First-principles data

1. plasma-free ALD of Ru metal on Ru(0001) with Ru(CH2CHCHCH2)(CO)3 and cyclohexa-1,3-diene, doses: 10 Pa for 2 s then 100 Pa for 10 s, with 5 s purges, chd: 1,3-cyclohexadiene: a mean-field microkinetic model on optB88-vdW//rev-vdW-DF2 (worse than guessing on published processes) (remark: this model missed its lab check; the precursor already loosens a ligand as it lands; the model has no sink for the precursor's carbon, so any that stays limits growth; no growth of Ru, with solid C favoured; that may be false, as this functional puts deposition too far uphill) net growth per cycle (GPC) of Ru at 100 °C 0.00 atoms/nm², net growth per cycle (GPC) of Ru at 200 °C 0.00 atoms/nm², net growth per cycle (GPC) of Ru at 300 °C 0.00 atoms/nm², net growth per cycle (GPC) of Ru at 400 °C 0.00 atoms/nm²